Crystal & Symmetry & System & Functional & Remark & Result \\
\hline
gas-phase ligand exchange Rh(hfac)(CO)2 + SiH2Cl2 → RhCl(CO)2 + SiH2ClOC(CF3)(CHC(CF3)(O)) & - & hfac: hexafluoroacetylacetonate & PBE0-D3(BJ)//ωB97X-D3(BJ) & not checked against measurements; the saddle lies below the separated products; a lower saddle may exist & activation enthalpy at 298 K (from separated reactants, singlet path) 90.7 kJ/mol \\
tetragonal P42/nmc HfO₂ with Sr and W substituting 6.25% and 6.25% of the cations, respectively & - & zero pressure, one Hf₂₈Sr₂W₂O₆₄ SQS & r2SCAN+rVV10 & the tetragonal cell is distorted, and is tetragonal only on average & effective coordination number of Sr 7.8; mean bond length of Sr 2.438 Å; effective coordination number of Hf 6.7; mean bond length of Hf 2.137 Å; effective coordination number of W 4.6; mean bond length of W 1.854 Å \\
Mg on Cu's site in amorphous Cu50Zr50 & - & mean over sites & r2SCAN meta-GGA & a learned potential made the glass & magnetic moment of Mg 0 μB; distance from Mg to its nearest atom 2.50 Å \\
hafnon (HfSiO₄) & - & Hf-site Fe (FeHf), charge -1, spin 5/2, about D2d symmetry, nucleus: O with 1 Si at 1.63 Å and 2 Hf at 2.12 to 2.27 Å, 4.49 Å from the atom with the most spin, mean of 4 alike & r2SCAN on HSE06 geometries & in a test radical the isotropic part was over 25% off the all-electron value & isotropic ¹⁷O hyperfine coupling a -0.57 MHz; axial ¹⁷O hyperfine coupling b (A∥ = a + 2b) -0.28 MHz \\
β-Si₃N₄(0001) functionalized with 6.0 NH₂ and 6.0 NH per square nanometer & - & reaction N-Ta(NtBu)(NEt2)2* + N2H4 → N-Ta(NtBu)(NEt2)(NHNH2)* + HNEt2 (co-reactant's ligand exchange; following N-H* + Ta(NtBu)(NEt2)3 → N-Ta(NtBu)(NEt2)2* + HNEt2; the grafted Ta is bonded to one NH of the surface), computational cell spanning 1.50 nm^2 & transition-state theory on r2SCAN+rVV10 & this method missed its lab check on barriers; a higher saddle may lie on the way & log10 of the rate constant of crossing the barrier in s⁻¹ (from the adsorbed state, 300 °C) 4.0; log10 of the rate constant of crossing the barrier in s⁻¹ (from the adsorbed state, 400 °C) 5.1 \\
amorphous mixed oxide of indium, gallium and zinc in the atomic proportions 2:3:1 & - & In atom (neighbours O at 2.01, 2.07, 2.07, 2.24 and 2.44 Å; nearest metal Ga at 3.05 Å; 2.74 Å from the defect) at interstitial H (charge +1; as a hydroxyl; nearest metals Zn at 2.5 Å, Ga at 2.6 Å, In at 2.6 Å, In at 2.7 Å and In at 2.7 Å) & HSE06 ΔSCF on r2SCAN geometries & not checked against measurements; a learned potential made the glass; without the cell's charged background, about 0.2 eV higher per unit of positive charge & core-level In 3d binding-energy shift (relative to its element's mean in the defect-free film) 0.22 eV \\
gaseous Ni(OH)(dmap) & - & name: (1-dimethylamino-2-propoxo)(hydroxo)nickel & G0W0@ωB97X-D3(BJ)//ωB97X-D3(BJ) & not checked against measurements & binding energy of occupied level 43 (counted from the highest, with levels of like energy grouped) 24.2 eV; binding energy of occupied level 44 (counted from the highest, with levels of like energy grouped) 28.8 eV; binding energy of occupied level 45 (counted from the highest, with levels of like energy grouped) 29.0 eV; binding energy of occupied level 46 (counted from the highest, with levels of like energy grouped) 29.7 eV; binding energy of occupied level 47 (counted from the highest, with levels of like energy grouped) 29.9 eV \\
amorphous mixed oxide of indium, gallium and zinc in the atomic proportions 1:4:1 & - & Ga atom (bonded to 4 O; 3.13 Å from the defect) at an O vacancy holding one H (charge +1; as H on metal; the missing O was bonded to 2 Ga; nearest metals Ga at 1.8 Å, Ga at 2.4 Å, Zn at 2.7 Å, Ga at 2.9 Å and Zn at 3.0 Å) & HSE06 on r2SCAN geometries & such values missed their lab check; a learned potential made the glass & quadrupole coupling C_Q of ⁷¹Ga -23.8 MHz \\
MoTe₂ (2H polytype, P63/mmc) containing 5.4×10²⁰ Nb atoms per cm³ on 4.17% of its Mo lattice sites & - & layered bulk, periodic dopants (q = 0), undoped r2SCAN+rVV10 cell, w/o SOC & r2SCAN on r2SCAN+rVV10 geometries & not checked against measurements & shift of the valence band edge on doping (aligned at the host's cores) 0.047 eV; spectral weight kept by the valence band edge 97 %; share of the valence band edge on Nb 3.1 %; shift of the conduction band edge on doping (aligned at the host's cores) 0.025 eV; spectral weight kept by the conduction band edge 98 %; share of the conduction band edge on Nb 1.0 % \\
gaseous Pt(C2Me2)(CO)2 & - & name: (2-butyne)dicarbonylplatinum & ωB97M-V without VV10//ωB97X-D3(BJ) & - & dipole moment 1.64 D \\
zinc-blende InP & F-43m & In-site Ta (TaIn), N↑ − N↓ equivalent to 1 μB at q = +1 and 2 μB at q = 0 & r2SCAN meta-GGA & such barriers missed their lab check, and real ones can be far lower & classical capture barrier from the configuration-coordinate curves (electron capture at charge +1) 0.09 eV; Marcus capture barrier (electron capture at charge +1) 0.09 eV; Marcus capture barrier (hole capture at charge 0) 0.82 eV \\
a CuInP2S6-type monolayer of CuInP2Se6 & - & at +4% biaxial strain, relaxed from a polar start, dipole pointing up & r2SCAN+rVV10 & this method missed its lab check & height of the mobile cation above the layer's middle 1.313 Å \\
rutile GeO₂ & - & Snᵢ diffusion, path: the lowest for long-range travel along one line, charge +4 & HSE06 hybrid DFT & not checked against measurements & migration barrier 2.43 eV; migration volume (positive if pressure raises the barrier) 1.2 Å³; slope of the migration barrier with tensile biaxial strain in the (001) plane -148 meV/%; slope of the migration barrier with tensile strain under uniaxial stress along [100] (minimum over orientations) -172 meV/%; slope of the migration barrier with tensile strain under uniaxial stress along [100] (maximum over orientations) 91 meV/% \\
ZrSiO4 & I41/amd & vacancy of Si, net spin 1 μB at charge -1 and 0 μB at charge -2, in a metastable form at charge -1 & r2SCAN + one-dimensional multiphonon theory with HSE06 coupling & one charge is never the lowest (negative U); other routes probably dominate; depends on where the coupling is taken; such values missed their lab check badly, and real capture can be far faster & direct multiphonon capture cross-section at 300 K (hole capture at charge -2) 1.1e-14 cm² \\
VN & P-6m2 & Au on N's site, rich limits set by the pure elements or spontaneous vacancies, ignoring other compounds & RPBE on r2SCAN geometries & not checked against measurements & solution energy (V-rich, Au from bulk Au) 8.71 eV; solution energy (N-rich, Au from bulk Au) 10.65 eV \\
reaction Ni(CH2CHCH2)Cp(g) + SiCl4(g) + 3 H2(g) → NiSi(s) + CpH(g) + CH3CHCH2(g) + 4 HCl(g) & - & - & CCSD(T) with measured sublimation enthalpies and rev-vdW-DF2's formation energy of the solid & - & reaction enthalpy at 298 K 1.35 eV \\
Al-precovered Ru(0001) (13.8 Al per nm²) with adsorbed RuF₅ & - & periodic surface cell of 1.02 square nanometres & RPBE//rev-vdW-DF2 & the same calculation in rev-vdW-DF2 missed its lab check on clean surfaces; an adsorbed state may be short-lived; it may split as it lands & adsorption energy (negative if bound) -5.32 eV; change in adsorption energy from the clean surface (positive if weaker) -2.50 eV \\
silicon–hydrogen bond cleavage by the OH⁻ ion in water for silicon modeled as a Si(SiH₃)₂(OH)-H cluster & - & 1 M etchant, 3 more waters treated explicitly, associative channel & PBE0-D3(BJ)/SMD//B3LYP-D4 & this method missed its lab check & Gibbs energy of the first intermediate relative to the separated reactants (adduct, 25 °C) 19.6 kJ/mol; Gibbs energy of the second intermediate relative to the separated reactants (with the bond broken and a new group on the center, 25 °C) 25.6 kJ/mol \\
bare (111)-oriented copper surface & - & Co atom (in C6H5CoO; bonded to 6 C, and to 3 Cu of the surface) of the adsorbed product of the step CoCp(CO)2 → Co(C5H5)(CO)* + CO*, 1.14 nm⁻² coverage & PBEsol ΔSCF on r2SCAN+rVV10 geometries & not checked against measurements; not fully relaxed in its magnetic state; the product may have lower forms; less sure for a transition metal in a compound & core-level Co 2p3/2 binding-energy shift (relative to Co bonded to 7 C in gaseous CoCp(CO)2, after adding the adsorbate-free surface's work function) -2.91 eV \\
HfC & Fm-3m & F interstitial (Fᵢ), lowest-energy site, F kicks out C and occupies its site, F coordinated by 6 Hf and 1 C, host C displaced off-lattice & r2SCAN meta-GGA & - & Bader charge of F -0.87 e; Bader volume of F 10.1 Å³ \\
monoclinic HfO₂ & P2₁/c & Hf-site Ti next to Hf-site Ba (TiHf–BaHf), charge -1, spin 1/2, about C1 symmetry, nucleus: Hf with 7 O at 2.01 to 2.32 Å, 2.11 Å from the atom with the most spin & r2SCAN on HSE06 geometries & this charge is never the stable one; the isotropic part lacks core polarization & isotropic ¹⁷⁷Hf hyperfine coupling a -15.0 MHz; axial ¹⁷⁷Hf hyperfine coupling b (A∥ = a + 2b) -0.46 MHz \\
SiH3(NMe2) adsorbed on bare Ge(111), with adatoms and rest atoms (2×2) & - & coverage 0.60 per nm², intact & r2SCAN+rVV10 & this method missed its lab check & adsorption energy (negative if bound) -0.70 eV \\
amorphous mixed oxide of indium, gallium and zinc in the atomic proportions 2:1:3 & - & O atom (bonded to 1 In and 2 Zn; 3.73 Å from the defect) at interstitial H (charge -1; as a hydroxyl; nearest metals Zn at 2.5 Å, In at 2.5 Å, Zn at 2.5 Å, Zn at 2.6 Å and In at 2.7 Å) & LAK on r2SCAN geometries & such values missed their lab check; a learned potential made the glass; it may ionize in a larger cell; metals trap two of the electrons, and in HSE06 such forms are almost never as stable as charge +1 & quadrupole coupling C_Q of ¹⁷O 3.91 MHz \\
gas-phase oxidative addition Pt(acac)2 + CH4 → PtH(acac)2(CH3) & - & acac: acetylacetonate & transition-state theory with Eckart tunneling on ωB97M-V//ωB97X-D3(BJ) & this method missed its lab check on rates; may be far slower at low pressure & log10 of the rate constant in cm³ molecule⁻¹ s⁻¹ (100 °C, high-pressure limit) -34.1; log10 of the rate constant in cm³ molecule⁻¹ s⁻¹ (200 °C, high-pressure limit) -29.4; log10 of the rate constant in cm³ molecule⁻¹ s⁻¹ (300 °C, high-pressure limit) -26.3; log10 of the rate constant in cm³ molecule⁻¹ s⁻¹ (400 °C, high-pressure limit) -24.1 \\
cyclo[C(CH₃)(SiI₂)CHCHCHCH](ads) → MeCp(ads) + SiI₂(ads) on ZrSi₂(021) with Si termination (c < a < b setting) & - & - & rev-vdW-DF2 & not checked against measurements & reaction energy (each species adsorbed separately) -0.76 eV \\
Ga DB (N_3 back-bonds) with added O, Si₃N₄ on polar Al₀.₂₅Ga₀.₇₅N, near-interface & - & Al₀.₂₅Ga₀.₇₅N side of interface 1 with Si₃N₄ (Al₀.₂₅Ga₀.₇₅N(0001), metal polarity), distance 0.6 Å & HISS & one site in one model; the defect moves or rebonds away from this site; the site was built around H, so may be tight; a lower structure may be missing; the passivant also bonds to other atoms; not checked against measurements & binding energy (positive if bound) relative to a free O atom (charge -1 before and after) 7.31 eV; binding energy (positive if bound) relative to a free O atom (Fermi level at the CBM of Al0.25Ga0.75N) 7.31 eV \\
NbAl₃ & I4/mmm & Sᵢ diffusion, highest TS for 3D diffusion, S coordination: 4 Al + 2 Nb, off-lattice host Al & r2SCAN meta-GGA & - & shortest S-Al distance 2.06 Å; shortest S-Nb distance 2.42 Å; distance of S from the nearest ideal Al site (an occupied one) 1.43 Å; distance of S from the nearest vacated Al site 1.5 Å; length of S's hop 1.59 Å \\
Pb2ZrTiO6 & R3m & Pd on Ti's site & r2SCAN meta-GGA & - & distance from the Pd atom to its nearest neighbour, O (charge -4) 2.02 Å; displacement of the Pd atom from the lattice site (charge -4) 1.16 Å \\
H-covered Si(110) & - & reaction H* + H* → H2(g) (recombinative desorption) at two top atoms that face each other across a trough (Si-H and Si-H), 1.25 nm² simulation cell & transition-state theory on r2SCAN+rVV10 & this method missed its lab check on barriers & log10 of the rate constant of crossing the barrier in s⁻¹ (400 °C) -3.0; log10 of the rate constant of crossing the barrier in s⁻¹ (600 °C) 1.1; log10 of the rate constant of crossing the barrier in s⁻¹ (800 °C) 3.6; log10 of the rate constant of crossing the barrier in s⁻¹ (1000 °C) 5.4 \\
MoO₂Br₂* → MoO₂Br* + Br* on Si-terminated tetragonal MoSi₂(112) with 6.5 Br/nm² preadsorbed & - & periodic surface cell of 1.24 square nanometres & harmonic transition-state theory on RPBE//rev-vdW-DF2 & the surface itself rearranges; it may split as it lands; the layer has a lower arrangement that the search missed; no saddle, and the path may rise further; may be too fast, as any rise to the separated fragments isn't counted; the reactant is unbound in this method, so this means little & log10 of the forward rate constant in s⁻¹ (200 °C) 5.3; log10 of the forward rate constant in s⁻¹ (300 °C) 6.6; log10 of the forward rate constant in s⁻¹ (400 °C) 7.5 \\
amorphous In-Ga oxide (In:Ga = 1:2) & - & O atom (bonded to 1 In and 2 Ga; 3.05 Å from the defect) at an O vacancy holding one H (charge +1; as H on metal; the missing O was bonded to 3 Ga; nearest metals Ga at 1.9 Å, Ga at 1.9 Å, Ga at 2.6 Å, In at 3.2 Å and Ga at 3.3 Å) & HSE06 on r2SCAN geometries & such values missed their lab check; a learned potential made the glass & quadrupole coupling C_Q of ¹⁷O 6.34 MHz \\
surface reaction HCN_ads → CH_ads + N_ads on single-crystal Pt(111) & - & - & harmonic transition-state theory on rev-vdW-DF2 & this method missed its lab check on barriers & log10 of the forward rate constant in s⁻¹ (200 °C) -2.0; log10 of the forward rate constant in s⁻¹ (300 °C) 0.6; log10 of the forward rate constant in s⁻¹ (400 °C) 2.4; log10 of the backward rate constant in s⁻¹ (300 °C, per site at unit coverages) -3.3; log10 of the reaction probability per collision from the gas (300 °C) -6.5 \\